Compound; Space group; Functional; Heat of formation [eV/atom]
Ba1 Ca1 Sb1; P4/nmm; PET-OMat-S (machine-learned potential); -0.86